Calculated properties

## short-circuited CoSi2/o-ZrO2/CoSi2 heterostructure (polar Pca2_1 phase, Co-terminated electrodes, all layers (001)-oriented), 8 cation planes thick, fluorite-type CoSi2 strained to fit the film, abrupt single-domain model, polarization counted from cubic fluorite, polarized from bottom to top, with one O moved from the film's outermost layer into the electrode at the top interface, one per 53 Å², neutral cell, planes counted from the interface that the polarization points away from
r2SCAN+rVV10 results
remark: not checked against measurements
local density of states at the Fermi energy in cation plane 7: 0.013 per eV per cation
local density of states at the Fermi energy in cation plane 8: 0.13 per eV per cation

## Co (P63/mmc), step along [1-210] (that of faces tilted towards (10-10)) on the (10-11) surface, unreconstructed, terrace ending in a close pair of planes, one layer high, from the vicinal (30-32) surface with terraces 12.5 Å wide, lowest-energy edge termination in PBEsol, whose least coordinated atom is Co with 8 neighbours
DFT-PBEsol results
remark: such dipoles came out smaller than the few measured ones
step dipole per period along the edge (positive values lower the work function): 0.037 D

## Si2N2O, recoiling Si atom, sinoite structure, axes c < b < a, bonded to 3 N and 1 O, 200-atom cell at 0 K, kicked about 3° off [100], 59° from pointing at a bonded neighbour, on a line that passes 1.5 Å from the N atom 0.9 Å ahead
r2SCAN molecular dynamics results
greatest distance of the primary recoil atom from its original site for an initial kinetic energy of 11.9 eV: 1.96 angstrom
greatest distance of the primary recoil atom from its original site for an initial kinetic energy of 14.3 eV: 2.21 angstrom
greatest distance of the primary recoil atom from its original site for an initial kinetic energy of 17.2 eV: 2.53 angstrom
greatest distance of the primary recoil atom from its original site for an initial kinetic energy of 20.6 eV: 3.09 angstrom
greatest distance of the primary recoil atom from its original site for an initial kinetic energy of 24.8 eV: 3.94 angstrom
greatest distance of the primary recoil atom from its original site for an initial kinetic energy of 29.7 eV: 4.34 angstrom

## amorphous mixed oxide of indium, gallium and zinc in the atomic proportions 2:3:1, Ga atom (bonded to 4 O at 1.84 to 1.91 Å), defect-free, quenched sample 7
LAK on r2SCAN geometries results
remark: such values missed their lab check; a learned potential made the glass; the sign means little, as η is near 1
NQCC C_Q for Ga-71: -18.0 MHz

## SiCl(CH2)(CH3)2 + HBr abstraction channel of the gas-phase Br + SiCl(CH3)3 reaction
CCSD(T)//ωB97X-D3(BJ) results
ΔH of reaction at 298 K: 59.2 kJ mol⁻¹

## amorphous mixed oxide of indium, gallium and zinc in the atomic proportions 1:2:1, Ga atom (bonded to 4 O; 3.92 Å from the defect) at interstitial H (charge +1; as a hydroxyl; nearest metals Ga at 2.3 Å, Ga at 2.4 Å, In at 2.8 Å, Ga at 2.9 Å and In at 3.0 Å)
DFT (r2SCAN) results
remark: not checked against measurements; a learned potential made the glass; includes a lasting rearrangement of the glass; without the cell's charged background, about 0.2 eV higher per unit of positive charge; with the core hole its sign may differ
initial-state gallium 1s core-electron binding energy minus its mean value in the film without defects: 0.11 eV
Ga 1s BE shift (initial state only, same atom, defective minus pristine): -0.13 eV

## chd adsorbed on Ru(0001) precovered with 1.3 dmpd per nm², 1.59 nm² cell, chd: 1,3-cyclohexadiene, dmpd: 2,4-dimethylpentadienyl
optB88-vdW//rev-vdW-DF2 results
remark: the same calculation in rev-vdW-DF2 missed its lab check on clean surfaces
E_ads (negative if bound): -2.02 eV

## zircon (ZrSiO4), substitutional F on the O site neighboring H at an interstitial site, charge +1, spin 1/2, about C1 symmetry, nucleus: Zr with 7 O at 2.12 to 2.49 Å and 1 F at 2.35 Å, with the most spin
DD-PBE0 on HSE06 geometries results
remark: hardly checked against measurements for such a metal; this charge is never the stable one; the orbital term is left out, and may be large; the isotropic part lacks core polarization
⁹¹Zr dipolar hyperfine term T (A∥ = a_iso + 2T): 27.4 MHz